## Ba1 O24 Pb7 Sn7 Te1 (#146), temperature: 300
Boltzmann equation in PET-MAD, on a structure that the potential relaxed and DFT didn't results
MLIP-BTE ⟨κ<sub>lat</sub>⟩ at room temperature: 1.71 W/m·K
lattice thermal conductivity (LTC) along the highest-LTC direction, MLFF-based BTE, 300 K: 2.24 W/m·K
lattice thermal conductivity along the least conductive direction at room temperature (BTE, machine-learned potential): 0.64 W/m·K
max/min LTC anisotropy at room temperature (MLIP-BTE): 3.52
average lattice thermal conductivity without isotope scattering at room temperature from the Boltzmann transport equation with a machine-learned interatomic potential: 1.71 W/m·K
mean frequency-normalised phonon linewidth at room temperature from MLIP-based Boltzmann transport: 2.48 %